the aqueous cleavage of the Si-O bond of Si(CH3)2(OH)-OSi(OH)3 (a cluster model of a low-k organosilicate) by acid hydrolysis with H3O⁺, 3 further explicit waters, etchant at 1 mol/L, associative path by B3LYP-D4/C-PCM (remark: this method missed its lab check; probably too high, as the hydronium must stay beside the bond) -> Gibbs energy rise at 25 °C (between the two points that set ωB97M-V's barrier) 104.1 kJ/mol